Calculated properties

Compound, Theory, Remark, Result
"interface between Ru₂Si and Si(110), with interfacial N", r2SCAN with HSE06 band edges, this method failed its lab check, Schottky barrier height for electrons 0.71 eV; Schottky barrier height for holes 0.40 eV
amorphous Hf0.7Al0.3O1.85 on AlGaAs2, r2SCAN with hybrid band edges, a learned potential made the glass; this method failed its lab check, band offset CBM(Hf₀.₇Al₀.₃O₁.₈₅) − CBM(AlGaAs₂) 1.351 eV; band offset VBM(AlGaAs₂) − VBM(Hf₀.₇Al₀.₃O₁.₈₅) 3.29 eV
BaSe₃(101) with a Bi₄Se₃(0001) overlayer, r2SCAN+rVV10 with HSE06 band edges, this method failed a lab check: a barrier's change between two metals on one substrate, Schottky barrier height for electrons 0.86 eV; Schottky barrier height for holes 0.99 eV
ScNi2Ga on AlGaN2(0001), r2SCAN with HSE06 band edges, this method failed its lab check, Schottky barrier height for electrons 1.57 eV; Schottky barrier height for holes 2.61 eV
amorphous Ta₀.₉Al₀.₁O₂.₄ on top of GaN, r2SCAN with hybrid band edges, a learned potential made the glass; this method failed a lab check: barrier for electrons, band offset CBM(Ta₀.₉Al₀.₁O₂.₄) − CBM(GaN) 1.315 eV
interface between TiZn₃ and 4H-SiC(000-1), r2SCAN with HSE06 band edges, this method failed its lab check, Schottky barrier height for electrons 1.54 eV; Schottky barrier height for holes 1.59 eV
interface between Mo and InGaAs₂(110), r2SCAN with HSE06 band edges, this method failed a lab check: a barrier's change between two contacts on one III–V crystal; this method failed a lab check: a barrier's change between two nitrides or other such compounds on Si or Ge, Schottky barrier height for electrons -0.22 eV; Schottky barrier height for holes 0.73 eV
interface between TaIr₃ and 4H-SiC(0001), r2SCAN with HSE06 band edges, this method failed its lab check, Schottky barrier height for electrons 1.93 eV; Schottky barrier height for holes 1.21 eV
amorphous Be₀.₄Ca₀.₆O on top of GaN, r2SCAN with hybrid band edges, a learned potential made the glass; this method failed a lab check: barrier for electrons, band offset CBM(Ca₀.₆Be₀.₄O₁) − CBM(GaN) 1.358 eV
IrSn2 on ZnO(000-1), r2SCAN with HSE06 band edges, this method failed its lab check, Schottky barrier height for electrons 0.82 eV; Schottky barrier height for holes 1.68 eV
Cs₂S₃(110) with a Ti₉Se₂(100) overlayer, r2SCAN+rVV10 with HSE06 band edges, this method failed a lab check: a barrier's change between two metals on one substrate, Schottky barrier height for electrons 1.52 eV; Schottky barrier height for holes 0.90 eV
I4/mmm TiAl3(112) on F-43m AlP(110), r2SCAN+rVV10 with HSE06 band edges, this method failed a lab check: a barrier's change between two metals on one substrate, Schottky barrier height for electrons 0.60 eV; Schottky barrier height for holes 1.67 eV
"TiSi2 on Si(111), with segregated Hf", r2SCAN with HSE06 band edges, this method failed its lab check, Schottky barrier height for electrons 0.46 eV; Schottky barrier height for holes 0.66 eV
Fm-3m Yb(110) on Fd-3m La2Hf2O7(110), r2SCAN+rVV10 with HSE06 band edges, this method failed a lab check: a barrier's change between two metals on one substrate, Schottky barrier height for electrons 1.31 eV; Schottky barrier height for holes 4.59 eV
In(101)/Sn-terminated CaSnO₃(010), r2SCAN+rVV10 with HSE06 band edges, -, Schottky barrier height for electrons 1.07 eV
WO₃(001) with a Sb(0001) overlayer, r2SCAN+rVV10 with HSE06 band edges, this method failed a lab check: a barrier's change between two metals on one substrate, Schottky barrier height for electrons -0.21 eV; Schottky barrier height for holes 1.87 eV
interface between TaV₂ and BAs(001), r2SCAN with HSE06 band edges, this method failed its lab check, Schottky barrier height for electrons 0.75 eV; Schottky barrier height for holes 1.01 eV
"interface between ErSi and Si(111), with interfacial Te", r2SCAN with HSE06 band edges, this method failed its lab check; 4f levels left out, Schottky barrier height for electrons 0.61 eV; Schottky barrier height for holes 0.50 eV
monolayer SnS on Co(0001), r2SCAN+rVV10 with HSE06 band edges, "the sheet didn't stay whole; this method failed a lab check: a barrier's change between two contacts, against spectra", Schottky barrier height for electrons 0.90 eV; Schottky barrier height for holes 1.238 eV
Ir(111) on CaZrO3(001) (orthorhombic perovskite structure), r2SCAN+rVV10 with HSE06 band edges, -, Schottky barrier height for electrons 2.33 eV
interface between IrSn and Ge(001), r2SCAN with HSE06 band edges, this method failed its lab check, Schottky barrier height for electrons 0.66 eV; Schottky barrier height for holes -0.01 eV
CoAl(110)/polar orthorhombic hafnia-structured ZrO₂(210), r2SCAN+rVV10 with HSE06 band edges, -, Schottky barrier height for electrons 1.69 eV
interface between Zr₂Ga and Ge(110), r2SCAN with HSE06 band edges, this method failed its lab check, Schottky barrier height for electrons 0.53 eV; Schottky barrier height for holes 0.12 eV
interface between LuSi and Ga₂AsP(001), r2SCAN with HSE06 band edges, this method failed its lab check, Schottky barrier height for electrons 0.88 eV; Schottky barrier height for holes 0.93 eV